PBEsol ΔSCF on r2SCAN+rVV10 geometries gives a Cl atom (in Cl2HSi; bonded to Si, and to Ti of the surface; one of 2 alike) of reacted SiHCl3 (split into Cl2HSi (on Si and Ti) and Cl (on Ti)) on bare C54-phase TiSi2(001) (surface coverage 0.64 nm⁻²) (remark: its lab check passed, but had no case like this; the thin slab distorts; the surface is metastable, as it has a lower form; other products may be lower) a Cl 2p3/2 binding energy (referenced to the Fermi level, calibrated to one measured line) of 200.15 eV.
PBEsol ΔSCF on r2SCAN+rVV10 geometries predicts that a surface Mo atom (bonded to 10 Mo, and to N of the adsorbate; 0.1 Å above the adsorbate-free surface's top heavy atom; one of 2 alike) beside the adsorbed product of the step SiMe3* → SiMe2* + Me* (earlier: SiMe3(NMe2) dissociates at its bond to NMe2) on bare Mo(110) (coverage 0.89 per nm²) (remark: its lab check passed, but had no case like this; the product may have lower forms) has a Mo 3d5/2 binding energy (referenced to the Fermi level, calibrated to one measured line) of 227.76 eV and an EB(Mo 3d5/2) − EB(substrate Mo 3d5/2) of -0.14 eV.
PBE0-D3(BJ) on r2SCAN+rVV10 geometries predicts that the reaction Si-N + HBr → Si-Br + H-N of one molecule with one Si-N bond in Si36N22C28H54 model of a-SiCN:H at 39 at% H (on average for 3 bonds taken as representative) (remark: barely checked against measurements; the glass is a bond-switching model; probably about 0.2 eV too low, to judge by coupled cluster on molecules; many such bonds gave no path; at some sites the molecule is no longer intact at the start) has a barrier height from the molecule's lowest-energy configuration adjacent to the bond of 0.82 eV.
HSE gives a Ru substitutional on Si in sinoite (disilicon dinitride oxide) a Ru–O nearest-neighbour bond length for charge -2 of 1.97 Å, an off-center displacement of Ru (charge state -2) of 0.40 Å, a Ru–N nearest-neighbour bond length for charge -3 of 2.00 Å, an off-center displacement of Ru (charge state -3) of 0.63 Å, a Ru–N nearest-neighbour bond length for charge -4 of 2.06 Å and an off-center displacement of Ru (charge state -4) of 0.67 Å.
PBEsol on r2SCAN geometries gives interstitial F (2.0 Å into the monoclinic HfO2(010) from the electrode's outer plane; nearest its centre are F at 0.0 Å, Hf at 2.1 Å and Ti at 2.2 Å) in a stack of monoclinic HfO2(010) sandwiched between TiN(001) electrodes (remark: atoms' shifts narrowly missed their lab check; one small model of the interface; the stack has a lower, rebuilt form; includes a wider rearrangement of the stack; atoms move off their sites) an initial-state shift in the 1s binding energy of one nitrogen atom caused by the defect centered 2.9 Å away of -0.05 eV, an initial-state shift in the 1s binding energy of one oxygen atom caused by the defect centered 3.0 Å away of -0.69 eV, a defect-induced N 1s core-level binding energy shift (initial-state approximation, single atom at 3.0 Å from the defect centre, lower-valued of 2 groups there) of -0.34 eV, an initial-state N 1s BE shift due to the defect for the atom with the higher of 2 distinct values 3.0 Å from its center of 0.02 eV, an initial-state shift in the 1s binding energy of one oxygen atom caused by the defect centered 3.1 Å away of 0.15 eV and an initial-state shift in the 1s binding energy of one oxygen atom caused by the defect centered 3.3 Å away of -0.15 eV.
HSE predicts that cobalt-doped ZrO2 in the polar Pca2_1 phase, Co on 9.38% of cation sites with compensating V_O on 4.69% of O sites (no applied stress, one SQS realization with cell contents Zr29Co3O61) (remark: not checked against measurements) has a K_VRH of 197 GPa and a Hill-averaged shear modulus of 86 GPa.
PBEsol + harmonic transition-state theory on rescaled r2SCAN geometries and vibrations gives interstitial Cl (Cl(i)) diffusion in W (wolfram) in #229 (remark: not checked against measurements; most of the impurity would be trapped at vacancies, so a measured diffusivity would be lower) a base-10 logarithm of the diffusivity D (m²/s) at 100 °C of -9.3, a base-10 logarithm of the diffusivity D (m²/s) at 400 °C of -8.3, a base-10 logarithm of the diffusivity D (m²/s) at 800 °C of -7.9, an activation energy for diffusion from the Arrhenius slope at 400 °C of 0.17 eV and a log₁₀[D₀/(m² s⁻¹)] at 400 °C of -7.1.
rev-vdW-DF2 predicts that dissociation of adsorbed WOI2 into WOI* and I* on Si-terminated t-WSi2(112) (tetragonal) (remark: this method puts whole depositions too far uphill; the surface itself rearranges) has a surface reaction energy ΔE, each adsorbate in its own cell of -0.59 eV.
r2SCAN+rVV10 gives monoclinic HfO2, space group P21/c, doped with strontium (6.25% of cation sites) and containing 3.12% compensating oxygen vacancies (on a (001) polar-phase template at 0% epitaxial strain, in its own energetically favored orientation, one Hf30Sr2O62 quasirandom configuration) an average Bader charge per Sr atom of 1.59 e, an average Bader charge per Hf atom of 2.71 e and an average Bader charge per O atom of -1.36 e.
r²SCAN predicts that missing oxygen atom in amorphous Ga-Zn oxide with an Ga-to-Zn atomic ratio of 5:1 (average over O sites having 4 Ga–O bonds) (remark: a learned potential made the glass; not checked against measurements) has a relative site energy versus the average O site (q = +2) of -0.30 eV.
DD-PBE0 on HSE06 geometries gives the vacancy-Cl pair (V(Si)–Cl(C)) in 4H-carborundum (4H polytype, charge +1, spin 1, on the hexagonal site of Si and the quasi-cubic site of C, about Cs symmetry, nucleus: C with 3 Si at 1.83 to 1.84 Å, with the most spin, mean of 2 alike) a ¹³C isotropic hyperfine parameter a_iso of 53.4 MHz, an anisotropic ¹³C HFC A_aniso (A∥ = A_iso + 2A_aniso) of 24.0 MHz and an atomic spin population (Voronoi partitioning) of 0.546 electrons.
r2SCAN+rVV10 predicts that bilayer WSSe with the Se–Se interface (S–W–Se/Se–W–S) and AbA BcB stacking (site order: bottom to top, uppercase = anion) (remark: not checked against measurements) has a 2D electron density lost by the bottom layer to the top layer of 1.02 ×10¹² cm⁻².